First-principles data

crystal & space group & method & average volume per atom [A^3/atom] \\
\hline
tetragonal HfZrSi₂SeS & P4mm & PBEsol & 17.2 \\
CdZnTe2 & I-42d & bond-order (force field) & 30.5 \\